First-principles data

r2SCAN-D4//ωB97X-D3(BJ) predicts that gaseous TeH(tBu) (name: (tert-butyl)hydridotellurium) (remark: not checked against measurements) has a vertical ionization energy of 7.94 eV, an adiabatic ionization potential of 7.87 eV, an adiabatic electron affinity EA_ad (anion fragments into a weakly bound complex) of 0.47 eV and an anion vertical detachment energy (anion consists of loosely bound fragments) of 1.99 eV.

r2SCAN-D4//ωB97X-D3(BJ) gives gaseous NFCl2 (name: dichlorofluoroamine) (remark: this method's mean absolute error is over its lab check's limit) a vertical ionization energy of 10.84 eV.

ωB97M-V//ωB97X-D3(BJ) predicts that gaseous [AlMe2(OiPr)]2 (name: isopropoxodimethylaluminium dimer) (remark: not checked against measurements) has a vertical ionization energy of 8.94 eV and an adiabatic ionization potential of 8.13 eV.

CCSD(T)//ωB97X-D3(BJ) predicts that gaseous Y(OMe)2 (name: dimethoxoyttrium) (remark: not checked against measurements) has a vertical ionization energy of 5.58 eV, an adiabatic ionization potential of 5.50 eV, an electron affinity at the fixed neutral geometry of 0.87 eV, an adiabatic electron affinity (EA_a) of 0.94 eV and a first VDE of the corresponding monoanion of 0.96 eV.

PBE0-D3(BJ)//ωB97X-D3(BJ) predicts that gaseous HNMe2 (name: dimethylamine) has a vertical ionization energy of 8.78 eV and an adiabatic ionization potential of 8.04 eV.

r2SCAN-D4//ωB97X-D3(BJ) gives gaseous InH2(OMe) (name: dihydrido(methoxo)indium) (remark: not checked against measurements) a vertical ionization energy of 9.44 eV, an adiabatic ionization potential of 8.59 eV, an electron affinity at the fixed neutral geometry of 0.25 eV, an adiabatic electron affinity (EA_a) of 0.81 eV and a first VDE of the corresponding monoanion of 1.57 eV.

B2GP-PLYP-D3(BJ)//ωB97X-D3(BJ) gives gaseous Ir(iPr-amd) (name: (N,N'-diisopropylacetamidinato)iridium) (remark: not checked against measurements) a vertical ionization energy of 6.00 eV and an adiabatic ionization potential of 5.86 eV.

r2SCAN-D4//ωB97X-D3(BJ) gives gaseous BH2(OEt) (name: ethoxyborane) (remark: not checked against measurements) a vertical ionization energy of 10.66 eV and an adiabatic ionization potential of 9.70 eV.

r2SCAN-D4//ωB97X-D3(BJ) gives gaseous As4 (name: tetraarsenic) (remark: this method's mean absolute error is over its lab check's limit) a vertical ionization energy of 8.85 eV.

PBE0-D3(BJ)//ωB97X-D3(BJ) predicts that gaseous As(NMe2)3 (name: tris(dimethylamino)arsine) (remark: not checked against measurements) has a vertical ionization energy of 7.29 eV and an adiabatic ionization potential of 6.97 eV.

PBE0-D3(BJ)//ωB97X-D3(BJ) gives gaseous NiF (name: nickel monofluoride) (remark: not checked against measurements) a vertical ionization energy of 9.24 eV and an adiabatic ionization potential of 9.10 eV.

ωB97M-V//ωB97X-D3(BJ) predicts that gaseous Si(NMe2)3(OiPr) (name: tris(dimethylamino)(isopropoxy)silane) (remark: not checked against measurements) has a vertical ionization energy of 7.86 eV and an adiabatic ionization potential of 7.23 eV.

CCSD(T)//ωB97X-D3(BJ) predicts that gaseous Ga(vinyl)2 (name: divinylgallium) (remark: not checked against measurements) has a vertical ionization energy of 7.19 eV, an adiabatic ionization potential of 6.08 eV, an electron affinity at the fixed neutral geometry of 0.83 eV, an adiabatic electron affinity (EA_a) of 1.34 eV and a first VDE of the corresponding monoanion of 1.74 eV.

CCSD(T)//ωB97X-D3(BJ) predicts that gaseous ZrCpH3 (name: (cyclopentadienyl)trihydridozirconium) (remark: not checked against measurements) has a vertical ionization energy of 9.76 eV, an adiabatic ionization energy (rearranged cation) of 7.29 eV, an electron affinity at the fixed neutral geometry of 0.29 eV, an adiabatic electron affinity (EA_a) of 0.66 eV and a first VDE of the corresponding monoanion of 0.88 eV.

B2GP-PLYP-D3(BJ)//ωB97X-D3(BJ) gives gaseous Sn(NMe2)3 (name: tris(dimethylamido)tin) (remark: not checked against measurements) a vertical ionization energy of 6.43 eV, an adiabatic ionization potential of 6.23 eV, an electron affinity at the fixed neutral geometry of 1.47 eV, an adiabatic electron affinity (EA_a) of 2.22 eV and a first VDE of the corresponding monoanion of 2.68 eV.

ωB97M-V//ωB97X-D3(BJ) predicts that gaseous Si(allyl)Cl3 (name: (allyl)trichlorosilane) (remark: not checked against measurements) has a vertical ionization energy of 9.73 eV, an adiabatic ionization potential of 9.18 eV, an adiabatic electron affinity (EA_a) of 0.35 eV and a first VDE of the corresponding monoanion of 2.54 eV.

CCSD(T)//ωB97X-D3(BJ) predicts that gaseous IrOF2 (name: difluorooxoiridium) (remark: not checked against measurements) has a vertical ionization energy of 10.48 eV, an adiabatic ionization potential of 10.38 eV, an electron affinity at the fixed neutral geometry of 2.12 eV and an adiabatic electron affinity (EA_a) of 2.94 eV.

ωB97M-V//ωB97X-D3(BJ) gives gaseous AlMe(OEt) (name: ethoxo(methyl)aluminium) (remark: not checked against measurements) a vertical ionization energy of 7.12 eV, an adiabatic ionization potential of 6.18 eV, an electron affinity at the fixed neutral geometry of 0.84 eV, an adiabatic electron affinity (EA_a) of 1.17 eV and a first VDE of the corresponding monoanion of 1.41 eV.

PBE0-D3(BJ)//ωB97X-D3(BJ) predicts that gaseous P(SH)3 (name: tris(sulfanyl)phosphine) (remark: not checked against measurements) has a vertical ionization energy of 8.59 eV, an adiabatic ionization potential of 8.26 eV, an adiabatic electron affinity EA_ad (anion fragments into a weakly bound complex) of 1.23 eV and an anion vertical detachment energy (anion consists of loosely bound fragments) of 2.10 eV.

PBE0-D3(BJ)//ωB97X-D3(BJ) predicts that gaseous IF3 (name: iodine trifluoride) (remark: not checked against measurements) has a vertical ionization energy of 11.15 eV, an adiabatic ionization potential of 11.00 eV, an electron affinity at the fixed neutral geometry of 1.41 eV, an adiabatic electron affinity (EA_a) of 2.75 eV and a first VDE of the corresponding monoanion of 4.00 eV.

B2GP-PLYP-D3(BJ)//ωB97X-D3(BJ) gives gaseous Ru(C4H6) (name: (butadiene)ruthenium) (remark: not checked against measurements) a vertical ionization energy of 6.50 eV, an adiabatic ionization potential of 6.43 eV, an electron affinity at the fixed neutral geometry of 0.31 eV, an adiabatic electron affinity (EA_a) of 0.35 eV and a first VDE of the corresponding monoanion of 0.32 eV.

B2GP-PLYP-D3(BJ)//ωB97X-D3(BJ) predicts that gaseous SiF3(StBu) (name: (tert-butanethiolato)trifluorosilane) (remark: not checked against measurements) has a vertical ionization energy of 9.79 eV, an adiabatic ionization potential of 9.35 eV, an adiabatic electron affinity EA_ad (anion fragments into a weakly bound complex) of 0.90 eV and an anion vertical detachment energy (anion consists of loosely bound fragments) of 3.60 eV.

ωB97M-V//ωB97X-D3(BJ) gives gaseous SiCl2(OMe) (name: dichloro(methoxo)silicon) (remark: not checked against measurements) a vertical ionization energy of 8.51 eV, an adiabatic ionization potential of 7.14 eV, an electron affinity at the fixed neutral geometry of 1.48 eV, an adiabatic electron affinity (EA_a) of 2.68 eV and a first VDE of the corresponding monoanion of 3.56 eV.

ωB97M-V//ωB97X-D3(BJ) gives gaseous Se(OEt)2 (name: diethoxoselenium) (remark: not checked against measurements) a vertical ionization energy of 8.48 eV, an adiabatic ionization potential of 8.02 eV and an adiabatic electron affinity (EA_a) of 0.78 eV.

B2GP-PLYP-D3(BJ)//ωB97X-D3(BJ) predicts that gaseous GaH3(OH2) (name: aquatrihydridogallium) (remark: not checked against measurements) has a vertical ionization energy of 10.30 eV, an adiabatic ionization potential of 9.13 eV, an adiabatic electron affinity EA_ad (anion fragments into a weakly bound complex) of 0.14 eV and an anion vertical detachment energy (anion consists of loosely bound fragments) of 1.33 eV.

r2SCAN-D4//ωB97X-D3(BJ) predicts that gaseous CF3CHFCHF2 (name: 1,1,1,2,3,3-hexafluoropropane) (remark: this method's mean absolute error is over its lab check's limit) has a vertical ionization energy of 12.10 eV.

B2GP-PLYP-D3(BJ)//ωB97X-D3(BJ) gives gaseous InMe2(iBu) (name: isobutyldimethylindium) (remark: not checked against measurements) a vertical ionization energy of 8.50 eV, an adiabatic ionization potential of 7.51 eV, an adiabatic electron affinity (EA_a) of 0.25 eV and a first VDE of the corresponding monoanion of 0.98 eV.

r2SCAN-D4//ωB97X-D3(BJ) gives gaseous GeCl2(py) (name: dichloro(pyridine)germanium) (remark: not checked against measurements) a vertical ionization energy of 8.57 eV, an adiabatic ionization potential of 7.90 eV, an electron affinity at the fixed neutral geometry of 0.69 eV, an adiabatic electron affinity (EA_a) of 1.20 eV and a first VDE of the corresponding monoanion of 1.50 eV.

B2GP-PLYP-D3(BJ)//ωB97X-D3(BJ) predicts that gaseous CH4 (name: methane) has a vertical ionization energy of 14.24 eV and an adiabatic ionization potential of 12.48 eV.

B2GP-PLYP-D3(BJ)//ωB97X-D3(BJ) predicts that gaseous TaH4 (name: tantalum tetrahydride) (remark: not checked against measurements) has a vertical ionization energy of 7.85 eV, an adiabatic ionization potential of 7.83 eV, an electron affinity at the fixed neutral geometry of 1.05 eV, an adiabatic electron affinity (EA_a) of 1.18 eV and a first VDE of the corresponding monoanion of 1.32 eV.

PBE0-D3(BJ)//ωB97X-D3(BJ) predicts that gaseous TeO2 (name: tellurium dioxide) (remark: not checked against measurements) has a vertical ionization energy of 10.92 eV, an adiabatic ionization potential of 10.65 eV, an electron affinity at the fixed neutral geometry of 2.11 eV and a first VDE of the corresponding monoanion of 2.38 eV.

CCSD(T)//ωB97X-D3(BJ) gives gaseous AgF2 (name: silver difluoride) a vertical ionization energy of 12.79 eV.